compound & symmetry & system & method & calculated minimum direct band gap [eV] \\
\hline
monoclinic Cu$_4$SiCO$_6$ & C2 & external pressure of 4 GPa & RPBE & 1.517 \\
tetragonal CsSnClIBr & P4/mmm & +1.2% strain applied along the [100] axis & PBEsol & 0.169 \\
orthorhombic W$_3$MoO$_{12}$ & Pmm2 & -4.5% biaxial (001) strain at constant perpendicular cell length & HSE06@PBE & 1.978 \\
Cd3S2Se & P3m1 & at 3 GPa & GW (G₀W₀@PBEsol) & 1.416 \\